Simulation summary

- Mg₆SbPN₂ (space group P4/mmm), carriers: electrons: full matrix elements in PBEsol, on HSE06's bands electron mobility calculated with full electron–phonon matrix elements 270 cm²/(V s)
- Li₂MgSiO₄ (lithium magnesium orthosilicate) (space group I4̄): hybrid DFT (HSE06) theoretical direct band gap 7.33 eV, calculated density 2.63 g/cm³, E_compound − E_competing phases 26 meV/atom
- InTiHfC (space group P6₃mc): r²SCAN+rVV10 cell volume per atom 16.2 Å³ per atom
- Be₂Pt₂Os₃Tc (space group P4mm): DFT (r2SCAN) net spin moment 0.00 Bohr magnetons per atom
- Th6C (space group C2/m): DFT (r2SCAN) avg. imaginary dielectric constant from band-to-band transitions (800–2500 nm) 73.1, average 700–1350 nm optical absorption per particle volume for a small spherical nanoparticle in water 2.7 μm² per μm³, average 400–700 nm optical absorption per particle volume for a small spherical nanoparticle in water 9.5 μm² per μm³
- HfK₄Te₄ (space group Pnma): r²SCAN+rVV10 cell volume per atom 41.0 Å³ per atom
- cubic magnesium silicide: DFT (r2SCAN) calculated density 2.00 g/cm³, E_compound − E_competing phases -177 meV/atom; vs lab value: density 1.99 g/cm³ (cubic, 298 K)
- alpha-beryllium hydride: DFT (r2SCAN) calculated density 0.78 g/cm³, E_compound − E_competing phases -90 meV/atom, cohesion energy 2.91 eV per atom; vs lab value: BeH2 (amorphous): density 0.65 g/cm³ (298 K)
- NiW₂Ti₃Si₃ (space group Amm2): DFT-PBE net spin moment 0.00 Bohr magnetons per atom
- ordered In₀.₅Ga₀.₅S (space group P1̄): DFT (r2SCAN) net spin moment 0.00 Bohr magnetons per atom
- Ni₄MgBaP₄ (space group P4/mmm): DFT (r2SCAN) net spin moment 0.00 Bohr magnetons per atom
- SnCdYb (space group P6̄2m): PBEsol, quasi-harmonic to first order average linear thermal expansion coefficient at room temperature (PBEsol) 18.0 ppm/°C, Grüneisen γ (PBEsol, 300 K) 1.73, (∂P/∂T)_V at room temperature from PBEsol 2.88 MPa/K
- α-B2O3 (space group P3121): r²SCAN+rVV10 calculated density 2.61 g/cm³, E_compound − E_competing phases -1860 meV/atom, cohesion energy 6.81 eV per atom; vs lab value: density 2.56 g/cm³ (B2O3-I (hexagonal)), cohesive energy 6.4718 eV per atom (hexagonal, 0 K)
- Ti₂O₃(OH)₂·2H₂O (space group C2/m): hybrid DFT (HSE06) theoretical direct band gap 4.60 eV
- TiAs (titanium arsenide) (space group P6₃/mmc): DFT-PBEsol minimum eigenvalue of the electron-phonon resistivity tensor ρe-ph at room temperature 30.50 μΩ cm, resistivity anisotropy ρ_max/ρ_min 1.18, electron-phonon resistivity at 77 K in the Ziman approximation 3.48 μΩ cm, relative temperature coefficient of the electron-phonon resistivity, d(ln ρ)/dT, at room temperature 0.39 % per K, electron mean free time in the Drude model at room temperature 23.4 fs, ħω_p (PBEsol) 2.55 eV
- barium monoferrite (BaFe2S4) (space group I4/m): r²SCAN+rVV10, averaged at 300 K direction-averaged hole mass 1.77 m_e
- GaB₂F₇ (space group Cm): r²SCAN+rVV10 net spin moment 0.00 Bohr magnetons per atom
- La3O4Br (space group P4/mmm): DFT (r2SCAN) calculated density 5.79 g/cm³, E_compound − E_competing phases 33 meV/atom, cohesion energy 6.58 eV per atom
- AsO₂ (arsenic dioxide) (space group C2/c): an independent-particle absorption spectrum (r²SCAN, shifted to G0W0's gap) 230 nm birefringence 0.247, n(230 nm) 2.55, theoretical offset of the absorption edge above Eg 0.28 eV
- TeO2 (space group Pnma): DFT (r2SCAN) static εr 87.2; vs lab value: TeO2 (paratellurite, P41212): static permittivity 23.44 (single crystal, 300 K)
- ScY (space group Fd3̄m): PBEsol, at 300 K with vibrations vibrationally corrected PBEsol equilibrium volume at room temperature 27.35 Å³ per atom
- Zr₂AsSe (space group R3̄m): DFT (r2SCAN) cell volume per atom 20.9 Å³ per atom
- Rh₂CsGe₂ (space group I4/mmm), wavelength: 633, thickness: 10: r²SCAN+rVV10 chroma 3, α_sol (flat surface) 59 %, daylight transmittance at a film thickness of 10 nm 31 %, width of the photon-energy range with indefinite permittivity 0.07 eV, polarization-dependent reflectance difference (633 nm) 20 points
- In₃TlBr₄ (space group Amm2): optB86b-vdW formation enthalpy -0.73 eV per atom